First-principles data

| formula | space group | theory | result |
|---|---|---|---|
| silver niobium chloride (AgNbCl6) | C2/m | r²SCAN+rVV10 | nearest neighbours (Nb–Cl) 2.36 Å; nearest neighbours (Ag–Cl) 2.66 Å |
| sodium yttrium bismuth sulfide (Na3YBi2S6) | C2/m | DFT-r2SCAN | nearest neighbours (Y–S) 2.76 Å; nearest neighbours (Bi–S) 2.82 Å; nearest neighbours (Na–S) 2.91 Å |
| barium platinum gallium phosphide (Ba2Pt6GaP) | R-3m | DFT-r2SCAN | nearest neighbours (Pt–P) 2.36 Å; nearest neighbours (Pt–Ga) 2.54 Å; nearest neighbours (Ba–Pt) 3.36 Å |
| potassium promethium indium chloride (K2PmInCl6) | R3 | r²SCAN+rVV10 | nearest neighbours (Pm–Cl) 2.71 Å; nearest neighbours (In–Cl) 3.05 Å; nearest neighbours (K–Cl) 3.06 Å |
| Cu-Au-Zn compound CuAu5Zn4 | P4/mmm | DFT-r2SCAN | nearest neighbours (Au–Zn) 2.69 Å; nearest neighbours (Cu–Au) 2.69 Å |
| thallium cobalt neptunium oxide (Tl2CoNp3O12) | C2/m | DFT-r2SCAN | nearest neighbours (Co–O) 1.86 Å; nearest neighbours (Np–O) 1.91 Å; nearest neighbours (Tl–O) 2.87 Å |
| cadmium titanium oxide (Cd2TiO4) | Fd-3m | DFT-r2SCAN | nearest neighbours (Ti–O) 1.84 Å; nearest neighbours (Cd–O) 2.31 Å |
| RbCeScCl6 | C2/c | r²SCAN+U | nearest neighbours (Sc–Cl) 2.55 Å; nearest neighbours (Ce–Cl) 2.79 Å; nearest neighbours (Rb–Cl) 3.29 Å |
| cesium sodium lithium selenide (Cs2NaLiSe2) | Ibam | r²SCAN+rVV10 | nearest neighbours (Li–Se) 2.72 Å; nearest neighbours (Na–Se) 2.89 Å; nearest neighbours (Cs–Se) 3.55 Å |
| C10H11NO4S | P-1 | r²SCAN+rVV10 | nearest neighbours (H–O) 1.01 Å; nearest neighbours (C–H) 1.08 Å; nearest neighbours (C–O) 1.23 Å; nearest neighbours (O–N) 1.23 Å; nearest neighbours (C–C) 1.38 Å; nearest neighbours (C–S) 1.77 Å |
| Cs4Pm3BiS8 | R-3m | r²SCAN+rVV10 | nearest neighbours (Pm–S) 2.84 Å; nearest neighbours (Bi–S) 2.85 Å; nearest neighbours (Cs–S) 3.47 Å |
| B3 K8 O8 | C2/m | DFT-r2SCAN | nearest neighbours (B–O) 1.27 Å; nearest neighbours (K–O) 2.63 Å |
| Br6 Fr2 Sb1 Tl1 | Fm-3m | r²SCAN+rVV10 | nearest neighbours (Sb–Br) 2.78 Å; nearest neighbours (Tl–Br) 3.07 Å; nearest neighbours (Fr–Br) 4.14 Å |
| lithium ytterbium antimonide (LiYbSb) | Pnma | DFT-r2SCAN | nearest neighbours (Li–Sb) 2.76 Å; nearest neighbours (Yb–Sb) 3.16 Å |
| Cl5 Cs2 S1 W1 | I4mm | r²SCAN+U+rVV10 | nearest neighbours (W–S) 2.15 Å; nearest neighbours (W–Cl) 2.41 Å; nearest neighbours (Cs–Cl) 3.58 Å |
| Ag-In-Ga compound Ag9InGa2 | P4/mmm | DFT-r2SCAN | nearest neighbours (Ag–Ag) 2.88 Å; nearest neighbours (Ag–Ga) 2.88 Å; nearest neighbours (Ag–In) 2.90 Å |
| zirconium manganese boride (ZrMn11B) | P1 | DFT-r2SCAN | nearest neighbours (Mn–B) 2.27 Å; nearest neighbours (Mn–Mn) 2.34 Å; nearest neighbours (Zr–Mn) 2.94 Å |
| silver iridium oxide (Ag2Ir2O7) | Fd-3m | DFT-r2SCAN | nearest neighbours (Ir–O) 1.93 Å; nearest neighbours (Ag–O) 2.18 Å |
| rubidium potassium protactinium oxide (Rb2KPaO4) | P2/m | DFT-r2SCAN | nearest neighbours (Pa–O) 2.04 Å; nearest neighbours (K–O) 2.69 Å; nearest neighbours (Rb–O) 2.80 Å |
| Co1 Ge1 La1 N1 | P4/nmm | DFT-r2SCAN | nearest neighbours (Ge–N) 1.93 Å; nearest neighbours (Co–Ge) 2.30 Å; nearest neighbours (La–N) 2.43 Å |
| Br3 Ir1 Te6 | R-3c | r²SCAN+rVV10 | nearest neighbours (Ir–Te) 2.68 Å; nearest neighbours (Te–Br) 2.93 Å |
| cesium rubidium potassium iodide (CsRbK2I4) | P2/m | r²SCAN+rVV10 | nearest neighbours (K–I) 3.50 Å; nearest neighbours (Rb–I) 3.69 Å; nearest neighbours (Cs–I) 3.76 Å |
| La-Ni-Sn compound LaNiSn2 | Cmcm | DFT-r2SCAN | nearest neighbours (Ni–Sn) 2.48 Å; nearest neighbours (La–Sn) 3.41 Å |
| Sr-Rh-Zn compound Sr2Rh5Zn12 | R-3m | DFT-r2SCAN | nearest neighbours (Rh–Rh) 2.53 Å; nearest neighbours (Zn–Zn) 2.56 Å; nearest neighbours (Rh–Zn) 2.57 Å; nearest neighbours (Sr–Rh) 3.17 Å |
| cesium rubidium chloride (CsRb3Cl4) | Pm-3m | r²SCAN+rVV10 | nearest neighbours (Cs–Cl) 3.33 Å; nearest neighbours (Rb–Cl) 3.33 Å |
| Rh-Cu-Al compound Rh14CuAl | P4/mmm | DFT-r2SCAN | nearest neighbours (Rh–Rh) 2.67 Å; nearest neighbours (Rh–Al) 2.68 Å; nearest neighbours (Rh–Cu) 2.68 Å |
| Sc-Ni-Ga compound ScNi3Ga2 | P6/mmm | DFT-r2SCAN | nearest neighbours (Ni–Ga) 2.39 Å; nearest neighbours (Sc–Ga) 2.90 Å |
| potassium tin chloride (KSnCl3) | R3c | r²SCAN+rVV10 | nearest neighbours (Sn–Cl) 2.59 Å; nearest neighbours (K–Cl) 3.12 Å |
| Br3 I1 Na1 | P-1 | r²SCAN+rVV10 | nearest neighbours (Br–Br) 2.45 Å; nearest neighbours (I–Br) 2.67 Å; nearest neighbours (Na–Br) 2.93 Å |
| sodium silver osmium chloride (NaAgOsCl6) | P-31c | DFT-r2SCAN | nearest neighbours (Os–Cl) 2.35 Å; nearest neighbours (Na–Cl) 2.72 Å; nearest neighbours (Ag–Cl) 2.76 Å |
| cobalt copper phosphide (Co6CuP4) | P-6m2 | DFT-r2SCAN | nearest neighbours (Co–P) 2.14 Å; nearest neighbours (Cu–P) 2.62 Å |
| Ba-Ag-Zn-Ga compound Ba2Ag4Zn3Ga | P-4m2 | DFT-r2SCAN | nearest neighbours (Ag–Zn) 2.67 Å; nearest neighbours (Ag–Ga) 2.69 Å; nearest neighbours (Ba–Ag) 3.50 Å |